First-principles data

crystal & case & method & remark & result \\
\hline
N_O+H near the a-SiO$_2$/a-InGaZnO$_4$ interface (model 2) & at a depth of 1.5 Å in amorphous InGaZnO$_4$ from interface 1 & r2SCAN & one site in one model; an unsure charge correction; the passivant doesn't stay bonded at the defect; includes a wider rearrangement of the stack; its depth differs with its charge; not checked against measurements & binding energy of H relative to a free H atom (positive if bound), charge state +3 before and after binding 4.78 eV \\
a regular Si-Si bond with added H near the interface of SiO2 on Si(001) (model 2) & 1.9 Å into the Si from interface 1 & r2SCAN & one site in one model; not checked against measurements & binding energy of H relative to a free H atom (positive if bound), charge state +1 before and after binding 3.56 eV; E$_{bind}$ (isolated H atom reference, E$_F$ = E$_{VBM}$(Si), > 0 if bound) 2.00 eV; energy required to remove H as a free atom with E$_F$ at the center of the Si bandgap 1.62 eV; dissociation energy to release a free H atom with the Fermi level at the CBM of Si (positive if bound) 1.70 eV \\
defect complex of an oxygen vacancy and an added hydrogen atom near the a-Al$_2$O$_3$/a-InGaZn$_4$O$_7$ heterointerface & at a depth of 6.4 Å in amorphous InGaZn$_4$O$_7$ from interface 1 & HSE06 & one site in one model; the passivant doesn't stay bonded at the defect; includes a wider rearrangement of the stack; not checked against measurements & binding energy of H relative to a free H atom (positive if bound), charge state +1 before and after binding 3.75 eV; E$_b$(H) at E$_F$ = E$_C$ of a-InGaZn$_4$O$_7$ (vs. free H atom, E$_b$ > 0 means bound) 3.07 eV \\
defect complex of an oxygen vacancy and an added hydrogen atom near the a-Al$_2$O$_3$/a-InGaZnO$_4$ heterointerface & at a depth of 0.7 Å in amorphous InGaZnO$_4$ from interface 2 & HISS & one site in one model; a lower structure may be missing; not checked against measurements & E$_b$(H) at E$_F$ = E$_C$ of a-InGaZnO$_4$ (vs. free H atom, E$_b$ > 0 means bound) 3.01 eV \\
an O vacancy with added H near the interface of amorphous Al2O3 on amorphous InGa3Zn2O8 & 0.4 Å into the amorphous Al2O3 from interface 2 & r2SCAN & one site in one model; includes a wider rearrangement of the stack; a lower structure may be missing; the passivant doesn't stay bonded at the defect; not checked against measurements & H binding energy with E$_F$ at the valence band edge of a-InGa$_3$Zn$_2$O$_8$ (free-atom reference, positive = bound) 4.38 eV; binding energy E$_b$ referenced to an isolated H atom, positive for a bound state, for the Fermi level at the middle of the amorphous InGa$_3$Zn$_2$O$_8$ band gap 3.52 eV; E$_b$(H) at E$_F$ = E$_C$ of a-InGa$_3$Zn$_2$O$_8$ (vs. free H atom, E$_b$ > 0 means bound) 2.67 eV \\
carbon substituting for silicon with added hydrogen close to the interface of SiO$_2$ with the (0001) and (000-1) faces of 4H-SiC & 0.8 Å deep in 4H-SiC, interface 1, Si-face (0001) 4H-SiC/SiO$_2$ & HISS & one site in one model; not checked against measurements & binding energy of H relative to a free H atom (positive if bound), charge state -1 before and after binding 3.86 eV; binding energy relative to an isolated H atom with the Fermi level at the conduction band minimum of 4H-SiC (positive = bound) 3.67 eV \\
substitutional Sn on an Ga site with added H near the amorphous HfO$_2$/amorphous InGa$_3$Zn$_2$O$_8$ interface & at a depth of 6.3 Å in amorphous InGa$_3$Zn$_2$O$_8$ from interface 1 & HSE06 & one site in one model; not checked against measurements & H binding energy with E$_F$ at the valence band edge of a-InGa$_3$Zn$_2$O$_8$ (free-atom reference, positive = bound) 5.51 eV; binding energy E$_b$ referenced to an isolated H atom, positive for a bound state, for the Fermi level at the middle of the amorphous InGa$_3$Zn$_2$O$_8$ band gap 4.08 eV; E$_b$(H) at E$_F$ = E$_C$ of a-InGa$_3$Zn$_2$O$_8$ (vs. free H atom, E$_b$ > 0 means bound) 2.65 eV \\
substitutional N on an O site with added H near the amorphous HfO$_2$/amorphous InGaZn$_4$O$_7$ interface & at a depth of 0.5 Å in amorphous InGaZn$_4$O$_7$ from interface 1 & HSE06 & one site in one model; not checked against measurements & binding energy of H relative to a free H atom (positive if bound), charge state 0 before and after binding 4.24 eV; E$_b$(H) at E$_F$ = E$_C$ of a-InGaZn$_4$O$_7$ (vs. free H atom, E$_b$ > 0 means bound) 3.39 eV \\
O-vacancy center plus extra H in the near-interface region of the HfO$_2$/Si(001) structure & 0.3 Å into the amorphous HfO2 from interface 1, the upper (001) face of Si against HfO2 & HSE06 & one site in one model; the defect moves or rebonds away from this site; a nearby site is lower; the passivant doesn't stay bonded at the defect; its depth differs with its charge; not checked against measurements & dissociation energy to release a free H atom with the Fermi level at the CBM of Si (positive if bound) 2.01 eV \\
N_O-H complex near the amorphous Al$_2$O$_3$/bixbyite In$_2$O$_3$(001) interface & located in bixbyite-type In$_2$O$_3$ at a distance of 2.5 Å from interface 1 & HSE06 & one site in one model; the passivant doesn't stay bonded at the defect; not checked against measurements & binding energy of H relative to a free H atom (positive if bound), charge state +3 before and after binding 2.94 eV; binding energy of H relative to a free H atom (positive if bound), charge state +2 before and after binding 2.99 eV; E$_b$(H) (isolated-atom reference, E$_F$ = E$_V$ of bixbyite In$_2$O$_3$, positive if bound) 4.28 eV \\
substitutional Al on an In site with added H near the amorphous HfO$_2$/amorphous In$_3$GaZn$_2$O$_8$ interface & at a depth of 1.5 Å in amorphous In$_3$GaZn$_2$O$_8$ from interface 1 & r2SCAN & one site in one model; not checked against measurements & binding energy of H relative to a free H atom (positive if bound), charge state 0 before and after binding 0.02 eV \\
substitutional Al on an In site with added H near the amorphous Al$_2$O$_3$/amorphous In$_3$GaZn$_2$O$_8$ interface & at a depth of 0.1 Å in amorphous Al$_2$O$_3$ from interface 1 & r2SCAN & one site in one model; includes a wider rearrangement of the stack; not checked against measurements & binding energy of H relative to a free H atom (positive if bound), charge state +1 before and after binding 4.70 eV; H binding energy with E$_F$ at the valence band edge of a-In$_3$GaZn$_2$O$_8$ (free-atom reference, positive = bound) 4.61 eV; binding energy E$_b$ referenced to an isolated H atom, positive for a bound state, for the Fermi level at the middle of the amorphous In$_3$GaZn$_2$O$_8$ band gap 4.12 eV; E$_b$(H) at E$_F$ = E$_C$ of a-In$_3$GaZn$_2$O$_8$ (vs. free H atom, E$_b$ > 0 means bound) 3.53 eV \\
defect complex of an oxygen vacancy and an added hydrogen atom near the a-HfO$_2$/a-InGaZnO$_4$ heterointerface & at a depth of 1.1 Å in amorphous HfO$_2$ from interface 1 & r2SCAN & one site in one model; a nearby site is lower; a lower state of another sort isn't counted; a lower structure may be missing; the passivant doesn't stay bonded at the defect; its depth differs with its charge; not checked against measurements & binding energy of H relative to a free H atom (positive if bound), charge state +2 before and after binding 2.46 eV \\